Computed values

Crystal, Symmetry, Case, Functional, Remark, Result
perfect crystal of fcc Rh, -, "pulled normal to (111) at 0 K with the lateral lattice held and no shear, in its smallest cell, which allows no slip", r²SCAN, not checked against measurements; a magnetic state lies lower at the highest stress, theoretical tensile strength (peak normal stress) 41.0 GPa
Si, Fd-3m, "ordered alloy with Bi on 1 of 16 Si sites, neutral Si15Bi cell of symmetry F-43m, in tension along [111], other stresses relaxed", HSE06 on r²SCAN geometries, "not checked against measurements; a rough estimate, from a coarse k-mesh; earlier instabilities weren't tested", ideal tensile strength estimated at the r2SCAN peak strain 16.6 GPa